With DFT-r2SCAN, we obtain for Ni4Cu2Al (space group P21/m) a magnetic moment of 0.00 μB/atom.
With DFT-r2SCAN, we obtain for Fe2Ni5Ga (space group Fmmm) a magnetic moment of 1.04 μB/atom.
With r2SCAN+U+rVV10, we obtain for Cu2MnBr6 (space group C2/c) a magnetic moment of 0.33 μB/atom.
With DFT-r2SCAN, we obtain for YZrSi (space group P4/nmm) a magnetic moment of 0.00 μB/atom.
Calculations on C15 YFe2 with DFT-r2SCAN yield a magnetic moment of 1.23 μB/atom. In experiments on it, the saturation moment per atom is 0.967 μB (0 K).
With DFT-r2SCAN, we obtain for Mg2CrIr5B2 (space group P4/mbm) a magnetic moment of 0.00 μB/atom.
With DFT-r2SCAN, we obtain for Ba4GdTc3O12 (space group C2/m) a magnetic moment of 0.00 μB/atom.
Calculations on CoPd2Ag (space group R3m) with DFT-r2SCAN yield a magnetic moment of 0.63 μB/atom.
With DFT-r2SCAN, we obtain for CaEu2UO6 (space group P21/c) a magnetic moment of 1.40 μB/atom.
With DFT-r2SCAN, we obtain for Ca2PdRuO6 (space group C2/m) a magnetic moment of 0.20 μB/atom.
Calculations on Zr8Co2Pd (space group C2/m) with DFT-r2SCAN yield a magnetic moment of 0.00 μB/atom.
With r2SCAN+U+rVV10, we obtain for C6H13Cl2Fe2NO11 (space group Cc) a magnetic moment of 0.00 μB/atom.
With DFT-r2SCAN, we obtain for ScMn6Sn4Ge2 (space group Amm2) a magnetic moment of 0.00 μB/atom.
With DFT-r2SCAN, we obtain for Ba2LaIrO6 (space group Fm-3m) a magnetic moment of 0.20 μB/atom.
With r2SCAN+U+rVV10, we obtain for MnVCl6 (space group P1) a magnetic moment of 0.75 μB/atom.
Calculations on VPtGe (space group P21/m) with DFT-r2SCAN yield a magnetic moment of 0.00 μB/atom.
Calculations on HfMn2Pt8 (space group C2/m) with DFT-r2SCAN yield a magnetic moment of 0.00 μB/atom.
With r2SCAN+U, we obtain for Rh2O3(II)-type iron(III) oxide (space group Pbcn) a magnetic moment of 0.00 μB/atom. In the lab, Fe2O3 (γ, Fd-3m) shows a saturation moment per atom of 0.49 μB (approximate).
With r2SCAN+rVV10, we obtain for Rb2UTe4 (space group I4/mmm) a magnetic moment of 0.00 μB/atom.
Calculations on Cs2UNp2Te6 (space group C2/m) with r2SCAN+rVV10 yield a magnetic moment of 0.91 μB/atom.
With DFT-r2SCAN, we obtain for PdS2O7 (space group P21/c) a magnetic moment of 0.00 μB/atom.
With r2SCAN+U, we obtain for NaCoAsO4 (space group R-3) a magnetic moment of 0.43 μB/atom.
With DFT-r2SCAN, we obtain for Ra2AmOsO6 (space group Fm-3m) a magnetic moment of 0.30 μB/atom.
With r2SCAN+U, we obtain for Tl2PbNpCl8 (space group P2/m) a magnetic moment of 0.25 μB/atom.
With DFT-r2SCAN, we obtain for V3Mo2Pd (space group P4/mmm) a magnetic moment of 0.00 μB/atom.
With DFT-r2SCAN, we obtain for TaNb2Fe5B2 (space group P4/mbm) a magnetic moment of 0.04 μB/atom.
With r2SCAN+U, we obtain for CsK2PuO5 (space group Immm) a magnetic moment of 0.00 μB/atom.
With r2SCAN+U, we obtain for Sr3CuFe2O9 (space group P-3m1) a magnetic moment of 0.41 μB/atom.
Calculations on Sr3Fe2O6 (space group R-3c) with r2SCAN+U yield a magnetic moment of 0.00 μB/atom.
With DFT-r2SCAN, we obtain for Fe2VS4 (space group P-1) a magnetic moment of 0.00 μB/atom.
With DFT-r2SCAN, we obtain for La8Co2Ir (space group C2/m) a magnetic moment of 0.00 μB/atom.
Calculations on Zr8Co2IrCu (space group C222) with DFT-r2SCAN yield a magnetic moment of 0.03 μB/atom.